Calculated properties

According to r²SCAN+U, TiVO4 [C2/m, #12] (remark: the magnetic order is undecided) has a highest magnetic moment on any atom of 0.72 μB, a volume magnetization μ0M of 0.17 T and an E(lowest non-FM order) − E(FM) of 0.0 meV per magnetic atom.
According to DFT (r2SCAN), ScV2MoC3H [R3m] has a bulk modulus B0 of 250 GPa.
According to r²SCAN+rVV10, the (10-1) surface of TiNb3Te3I5 [Cm] has a specific surface energy of 0.4 J m⁻².
At the DFT (r2SCAN) level, Mn4AsTe3 [P-43m, #215] shows a bulk modulus B0 of 44 GPa.
According to HSEsol, CaSb2O4 [C2/m] has a calculated bandgap of 3.6 eV.
At the Boltzmann equation in r²SCAN, with In's mass set to 88.9 level, BiInO3 [R3c] (temperature: 300, mass of: In, mass: 88.9) shows an orientation-averaged phonon thermal conductivity at room temperature from the Boltzmann transport equation using r²SCAN and a modified mass for one element of 3.96 W/(m·K), a r2SCAN Boltzmann-transport lattice thermal conductivity κl along the best-conducting direction at room temperature after mass substitution on one element of 4.12 W/(m·K), a smallest principal component of the lattice thermal conductivity tensor at room temperature from the Boltzmann transport equation with r²SCAN and a modified mass for one element of 3.88 W/(m·K), a ratio of κph along the most conductive direction to that along the least conductive at room temperature with one element assigned a different mass (Boltzmann transport, r²SCAN meta-GGA) of 1.06, an orientationally averaged lattice thermal conductivity κl at room temperature with monoisotopic elements and mass substitution on one species (Peierls–Boltzmann equation, r2SCAN) of 3.96 W/(m·K) and a mean phonon Γ/ω at room temperature (r2SCAN BTE, atomic mass of one species altered) of 4.43 %.
At the r²SCANh level, ordered In0.1Ga0.4Al0.5Sb0.8As0.2 [P2, #3] shows a calculated bandgap of 1.6 eV.
According to DFT (r2SCAN), Re5RuB12 [P-62m] has a net magnetization of 0.0 μ_B/atom.
According to r²SCAN+rVV10, LiCa7Y2BiS4F16 [Cmcm] has an atomic volume of 15 A^3/atom.
According to r²SCAN+rVV10, Sb2Se3 [P-3m1, #164] has a net magnetization of 0.0 μ_B/atom.
At the DFT (r2SCAN) level, ordered Sn0.5Ge0.5O2 [I41/a, #88] shows an enthalpy of formation of -1.7 eV/atom.
According to DFT (r2SCAN), a RbHg2AlTe4(10-12) slab [P3121, #152] has a specific surface energy of 0.2 J m⁻².
At the hybrid DFT (HSE06) level, CuAlSi2As4 [P-42c, #112] shows a κL along a at room temperature (HSE06, BTE) of 28.02 W/(m·K), a κ_lat along the b axis at room temperature from the phonon Boltzmann equation in HSE06 of 28.02 W/(m·K), a κL along c at room temperature (HSE06, phonon BTE) of 25.08 W/(m·K), a MFP below which phonons contribute 50% of κ_lat at room temperature (HSE06, BTE) of 352.9 nm, an average isotopically pure lattice thermal conductivity at room temperature (BTE, HSE06) of 27.44 W/(m·K) and a 4-phonon scattering normalised by total scattering for heat-transporting modes at room temperature (phonon Boltzmann equation, HSE06 hybrid DFT) of 11.8 %.
At the r²SCAN+rVV10 level, LiAlF4 [P21/c, #14] shows a wavenumber of the softest optical phonon of 87 cm-1, a wavenumber of the highest vibrational mode at the Brillouin zone center with TO–LO splitting of 823 cm-1, a total width of the hyperbolic bands of 459 cm-1 and a wavenumber of the lowest infrared-active vibration of 250 cm-1.
According to strained cells' levels (r²SCAN, without spin-orbit coupling), Sr3LaBi3 [Cc] has an electron deformation potential of 2.0 eV.
At the hybrid DFT (HSE06) level, Rb2BiSbF8 [P21, #4] shows a calculated bandgap of 5.4 eV.